DFT results

1. one additional H atom incorporated in an amorphous Ti42Si8N50 matrix, mean over cells: r2SCAN on a learned potential's geometries (remark: a learned potential made the glass) mean hop length along the easiest endless path 1.7 Å
2. one additional O atom incorporated in an amorphous W36Si14N50 matrix, mean over cells: r2SCAN on a learned potential's geometries (remark: a learned potential made the glass) mean hop length along the easiest endless path 1.6 Å
3. one additional B atom incorporated in an amorphous Ta2N matrix, mean over cells: r2SCAN on a learned potential's geometries (remark: an unconverged hop may be higher; a learned potential made the glass) mean hop length along the easiest endless path 1.5 Å
4. an extra N atom in amorphous Ru50Ta50, mean over cells: r2SCAN on a learned potential's geometries (remark: a learned potential made the glass) mean hop length along the easiest endless path 1.5 Å